amorphous InGaO_x (In/Ga = 1/5), Ga atom (with a share of the trapped electrons; neighbours O at 1.80, 1.92 and 2.10 Å; nearest metal Ga at 2.45 Å; 1.82 Å from the defect) at an O vacancy holding one H (charge -1; as H on metal; the missing O was bonded to 1 In and 2 Ga; nearest metals Ga at 1.3 Å, Ga at 1.8 Å, In at 2.4 Å, Ga at 3.1 Å and Ga at 3.6 Å) by HSE06 on r2SCAN geometries (remark: such values missed their lab check; a learned potential made the glass; the structure isn't a minimum in HSE06; it may ionize in a larger cell; metals trap two of the electrons, and in HSE06 such forms are almost never as stable as charge +1) -> ⁷¹Ga quadrupole coupling constant (C_Q) -43.9 MHz, ηQ 0.60
a-Ga2O3, Ga atom (bonded to 5 O; 2.00 Å from the defect) at an O vacancy (charge 0; the missing O was bonded to 4 Ga; nearest metals Ga at 2.0 Å, Ga at 2.1 Å, Ga at 2.3 Å, Ga at 2.3 Å and Ga at 3.1 Å) by r²SCAN (remark: such values missed their lab check; a learned potential made the glass; the sign means little, as η is near 1) -> ⁷¹Ga quadrupole coupling constant (C_Q) 19.1 MHz, ηQ 0.99
amorphous InGaO_x (In/Ga = 3/1), Ga atom (bonded to 4 O; 3.68 Å from the defect) at an O vacancy holding one H (charge -1; as H on metal; the missing O was bonded to 3 In and 1 Ga; nearest metals In at 2.1 Å, In at 2.2 Å, Ga at 2.5 Å, In at 2.7 Å and In at 3.6 Å) by LAK on r2SCAN geometries (remark: such values missed their lab check; a learned potential made the glass; it may ionize in a larger cell; metals trap two of the electrons, and in HSE06 such forms are almost never as stable as charge +1) -> ⁷¹Ga quadrupole coupling constant (C_Q) 17.5 MHz
amorphous InGaO_x (In/Ga = 1/2), Ga atom (bonded to 4 O; 2.81 Å from the defect) at an O vacancy (charge +2; the missing O was bonded to 2 In and 1 Ga; nearest metals In at 2.2 Å, In at 2.3 Å, Ga at 2.8 Å, Ga at 3.3 Å and Ga at 3.5 Å) by r²SCAN (remark: such values missed their lab check; a learned potential made the glass; includes a lasting rearrangement of the glass) -> ⁷¹Ga quadrupole coupling constant (C_Q) 29.5 MHz, ηQ 0.51
amorphous GaZnO_x (Ga/Zn = 5/1), Ga atom (bonded to 5 O; 3.15 Å from the defect) at interstitial H (charge -1; as H on metal; nearest metals Ga at 1.6 Å, Ga at 1.7 Å, Ga at 2.8 Å, Ga at 3.0 Å and Ga at 3.1 Å) by LAK on r2SCAN geometries (remark: such values missed their lab check; a learned potential made the glass; usually not the lowest form at this charge; the sign means little, as η is near 1) -> ⁷¹Ga quadrupole coupling constant (C_Q) 16.2 MHz
amorphous GaZnO_x (Ga/Zn = 2/1), Ga atom (bonded to 4 O; 1.95 Å from the defect) at an O vacancy (charge +2; the missing O was bonded to 2 Ga and 1 Zn; nearest metals Ga at 2.0 Å, Ga at 2.4 Å, Zn at 2.9 Å, Ga at 3.0 Å and Zn at 3.7 Å) by HSE06 on r2SCAN geometries (remark: such values missed their lab check; a learned potential made the glass; includes a lasting rearrangement of the glass) -> ⁷¹Ga quadrupole coupling constant (C_Q) -22.8 MHz
amorphous In-Ga-Zn oxide (In:Ga:Zn = 1:3:6), Ga atom (bonded to 5 O; 3.68 Å from the defect) at an O vacancy holding one H (charge +1; as H on metal; the missing O was bonded to 3 In and 1 Zn; nearest metals In at 2.2 Å, In at 2.5 Å, Zn at 2.5 Å, In at 2.5 Å and In at 3.0 Å) by LAK on r2SCAN geometries (remark: such values missed their lab check; a learned potential made the glass) -> ⁷¹Ga quadrupole coupling constant (C_Q) -25.6 MHz
amorphous In-Ga-Zn oxide (In:Ga:Zn = 1:4:1), Ga atom (bonded to 4 O; 2.67 Å from the defect) at interstitial H (charge +1; as a hydroxyl; nearest metals Zn at 2.5 Å, Ga at 2.5 Å, Ga at 2.6 Å, Zn at 2.6 Å and Ga at 2.7 Å) by r²SCAN (remark: such values missed their lab check; a learned potential made the glass) -> ⁷¹Ga quadrupole coupling constant (C_Q) 7.2 MHz, ηQ 0.61
amorphous In-Ga-Zn oxide (In:Ga:Zn = 2:3:1), Ga atom (bonded to 5 O at 1.84 to 2.31 Å), defect-free, quenched sample 8 by HSE06 on r2SCAN geometries (remark: such values missed their lab check; a learned potential made the glass) -> ⁷¹Ga quadrupole coupling constant (C_Q) -12.3 MHz
amorphous GaZnO_x (Ga/Zn = 1/1), Ga atom (bonded to 4 O; 3.27 Å from the defect) at interstitial H (charge -1; as H on metal; nearest metals Zn at 1.7 Å, Zn at 1.7 Å, Zn at 3.2 Å, Ga at 3.3 Å and Ga at 3.3 Å) by LAK on r2SCAN geometries (remark: such values missed their lab check; a learned potential made the glass; usually not the lowest form at this charge) -> ⁷¹Ga quadrupole coupling constant (C_Q) 16.0 MHz
amorphous InGaO_x (In/Ga = 1/1), Ga atom (bonded to 5 O; to 4 O without the defect; 3.60 Å from the defect) at an O vacancy holding one H (charge -1; as H on metal; the missing O was bonded to 3 In and 1 Ga; nearest metals Ga at 1.5 Å, In at 2.4 Å, In at 2.4 Å, In at 2.5 Å and Ga at 3.6 Å) by HSE06 on r2SCAN geometries (remark: such values missed their lab check; a learned potential made the glass; it may ionize in a larger cell; metals trap two of the electrons, and in HSE06 such forms are almost never as stable as charge +1) -> ⁷¹Ga quadrupole coupling constant (C_Q) 11.8 MHz
amorphous InGaZnO4 quenched at 3 K/ps, Ga atom (bonded to 4 O; 2.93 Å from the defect) at interstitial H (charge -1; as H on metal; nearest metals In at 1.8 Å, Zn at 2.5 Å, Ga at 2.9 Å, In at 3.1 Å and Ga at 3.1 Å) by r²SCAN (remark: such values missed their lab check; a learned potential made the glass; usually not the lowest form at this charge; includes a lasting rearrangement of the glass) -> ⁷¹Ga quadrupole coupling constant (C_Q) 11.6 MHz, ηQ 0.38
amorphous 5:1:6 indium-gallium-zinc oxide, Ga atom (bonded to 4 O; 3.91 Å from the defect) at an O vacancy (charge 0; the missing O was bonded to 2 In and 2 Zn; nearest metals In at 1.8 Å, In at 1.9 Å, Zn at 2.0 Å, Zn at 2.6 Å and Ga at 3.7 Å) by HSE06 on r2SCAN geometries (remark: such values missed their lab check; a learned potential made the glass) -> ⁷¹Ga quadrupole coupling constant (C_Q) -9.3 MHz
amorphous 1:2:1 indium-gallium-zinc oxide, Ga atom (bonded to 4 O; 2.55 Å from the defect) at an O vacancy (charge +2; the missing O was bonded to 2 Ga and 2 Zn; nearest metals Ga at 2.1 Å, Zn at 2.2 Å, Zn at 2.5 Å, Ga at 2.6 Å and Ga at 3.4 Å) by LAK on r2SCAN geometries (remark: such values missed their lab check; a learned potential made the glass) -> ⁷¹Ga quadrupole coupling constant (C_Q) -15.8 MHz
amorphous GaZnO_x (Ga/Zn = 1/2), Ga atom (bonded to 4 O; 3.25 Å from the defect) at an O vacancy holding one H (charge +1; as H on metal; the missing O was bonded to 2 Ga and 1 Zn; nearest metals Zn at 1.9 Å, Ga at 2.0 Å, Ga at 2.4 Å, Zn at 3.2 Å and Ga at 3.3 Å) by r²SCAN (remark: such values missed their lab check; a learned potential made the glass) -> ⁷¹Ga quadrupole coupling constant (C_Q) -5.5 MHz, ηQ 0.85
amorphous In-Ga-Zn oxide (In:Ga:Zn = 3:2:1), Ga atom (neighbours O at 1.84, 1.85 and 1.93 Å; H at 1.57 Å; nearest metal In at 2.98 Å; 1.57 Å from the defect) at an O vacancy holding one H (charge +1; as H on metal; the missing O was bonded to 1 In and 2 Ga; nearest metals Ga at 1.7 Å, Ga at 2.1 Å, In at 2.5 Å, Ga at 3.0 Å and Zn at 3.6 Å) by HSE06 on r2SCAN geometries (remark: such values missed their lab check; a learned potential made the glass) -> ⁷¹Ga quadrupole coupling constant (C_Q) 25.1 MHz, ηQ 0.14
amorphous InGaO_x (In/Ga = 2/1), Ga atom (bonded to 5 O; 2.95 Å from the defect) at interstitial H (charge -1; as a hydroxyl; nearest metals In at 2.4 Å, In at 2.5 Å, In at 2.5 Å, In at 2.6 Å and Ga at 3.0 Å) by LAK on r2SCAN geometries (remark: such values missed their lab check; a learned potential made the glass; metals trap two of the electrons, and in HSE06 such forms are almost never as stable as charge +1; includes a lasting rearrangement of the glass) -> ⁷¹Ga quadrupole coupling constant (C_Q) 11.4 MHz